Task: estimate the DFT-LDA result for a neutral Ga vacancy defect (Vac_{Ga}) (5-fold site) in tetragonal CaGa6Ni (space group P4/mmm) (32-atom supercell, elemental reference states) (remark: doubtful: it includes the strain energy of another functional's geometry).
Answer: ΔEf 0.99 eV

Task: estimate the DFT-LDA result for a neutral Y interstitial in Y2Ge3 (space group Immm) (25-atom cell, Y-rich) (remark: doubtful: it includes the strain energy of another functional's geometry).
Answer: ΔEf 0.84 eV

Task: estimate the HSE result for the neutral C self-interstitial (C_{i}) in tetragonal CSc5Se4 (space group I4/m) (30-atom supercell, elemental reference states) (remark: doubtful: it includes the strain energy of another functional's geometry).
Answer: ΔEf -0.85 eV

Task: estimate the r²SCAN result for a neutral Mg vacancy defect (Vac_{Mg}) in tetragonal Au4MgSi3Sr2 (space group P-4m2) (40-atom supercell, elemental reference states) (remark: doubtful: it includes the strain energy of another functional's geometry).
Answer: ΔEf 0.69 eV

Q: What does r²SCAN give for a neutral Al vacancy defect (Vac_{Al}) in cubic AlCoRu (space group F-43m) (24-atom supercell, elemental reference states) (remark: doubtful: it includes the strain energy of another functional's geometry)?
A: The ΔEf is 2.07 eV.

Task: estimate the SevenNet-l3i5 (machine-learned potential) result for a neutral I vacancy defect (Vac_{I}) (next to 1 I and 3 Sr) in triclinic I4Sr (space group P-1) (supercell of 30 atoms, under iodine-rich conditions).
Answer: ΔEf 1.03 eV

Q: What does GGA-PBEsol give for a neutral Te-on-Hg antisite (site 3 of 3) in MgCd3Hg3Te7 (space group Cm) (42-atom cell, from the pure elements)?
A: The ΔEf is 1.50 eV.

Task: estimate the PET-OMAD-S (machine-learned potential) result for a neutral C vacancy (next to 4 Sc and 2 Ta) in ScTaC2 (space group Pmmn) (32-atom cell, from the pure elements).
Answer: ΔEf 0.80 eV